Simulation summary

formula  symmetry  case  functional  remark  γ_surf [J m⁻²]
triclinic Tl2Ba5Mn5(SO4)12  No. 1  (10-1)-oriented surface  r2SCAN+U  may be polar  0.49
triclinic Ag15MgCd8AlGe7Se32  No. 1  (101)-oriented surface  r²SCAN  -  0.34
kesterite Ag2CdSnSe4  -  (100)-oriented surface  r2SCAN+rVV10  -  0.54
hexagonal Ni6Ge2B  No. 189  (21-31)-oriented surface, nonmagnetic calculation  r²SCAN  -  1.92
orthorhombic Y5Ag2Sb2  No. 64  (112)-oriented surface  r2SCAN+rVV10  -  1.13
cubic PdP4F12  No. 217  (211)-oriented surface  r2SCAN+rVV10  -  0.12
orthorhombic W3IrB3  No. 63  (130)-oriented surface  r²SCAN  -  2.49
trigonal TaMoN2  No. 156  (01-11)-oriented surface  r²SCAN  -  2.72
triclinic Bi14PdBr16  No. 2  (101)-oriented surface  r2SCAN+rVV10  -  0.22
orthorhombic CdIn2GeN4  No. 31  (120)-oriented surface  r²SCAN  -  1.48
rhombohedral MgHf14N14Cl14  No. 148  (0001)-oriented surface  r²SCAN  -  0.12
NaCa4Ag2Te6  P-3m1  (0001) surface  r²SCAN  -  0.25
Y4Ag2Sb  I-42d  (312) surface  r2SCAN+rVV10  -  1.16
ScZr2Ni2  R-3  (21-34) surface, no spin  r²SCAN  -  1.66
monoclinic K2PbSnCl6  No. 14  (100)-oriented surface  r2SCAN+rVV10  perhaps lowered by a distortion  0.20
monoclinic thorium pyrophosphate  No. 4  (001)-oriented surface  r²SCAN  -  0.70
triclinic Nb3Te2Br4  No. 2  (01-3)-oriented surface  r2SCAN+D4  -  0.18
tetragonal ZrZn2Al  No. 123  (212)-oriented surface  r²SCAN  -  1.85
triclinic K3Ba(CN2)(OCN)3  No. 1  (001)-oriented surface  r²SCAN  -  0.34
orthorhombic PaVO5  No. 57  (031)-oriented surface  r²SCAN  -  0.68
RhB  P63/mmc  (10-13) surface  r2SCAN+rVV10  -  2.52
hexagonal Er2RhSi3  No. 194  (0001)-oriented surface  r²SCAN  -  1.87
Th3Pt4  R-3  (11-20) surface  r²SCAN  -  1.26
hexagonal Ca2Y3Ge3  No. 193  (0001)-oriented surface  GGA-PBEsol  -  0.87
LiZn3GaO5  Pna21  (010) surface  r²SCAN  -  1.21
rhombohedral Sc5Te4Se4  No. 160  (01-15)-oriented surface  r2SCAN+rVV10  -  0.58
BiRhO3  Cmcm  (041) surface  r²SCAN  may be polar  1.12
V2W  Cmme  (113) surface  r²SCAN  -  2.93
orthorhombic rubidium perrhenate  No. 62  (110)-oriented surface  r2SCAN+rVV10  -  0.31
rhombohedral InGaTe2  No. 160  (11-23)-oriented surface  r2SCAN+rVV10  perhaps lowered by a distortion  0.27
tetragonal ZrGaAlGe  No. 119  (001)-oriented surface  r²SCAN  -  0.98
monoclinic nickel(II) nitrate  No. 14  (011)-oriented surface  r2SCAN+U+rVV10  -  0.50